Computed values

Calculations on a surface Ni atom (bonded to 4 Si, and to Cl of the adsorbate; 0.2 Å above the adsorbate-free surface's top heavy atom) beside reacted GaCl3 (split into Cl2Ga (on Ni and Si) and Cl (on Si)) on bare NiSi(010), in the setting Pnma, whose b is the shortest axis (coverage 0.89 per nm²) with r2SCAN on r2SCAN+rVV10 geometries (remark: the thin slab distorts; the surface is metastable, as it has a lower form; other products may be lower) yield a Bader charge of Ni (ground state) of -0.34 e and a Bader charge of Ni (with the core hole, counting its charge) of 0.01 e.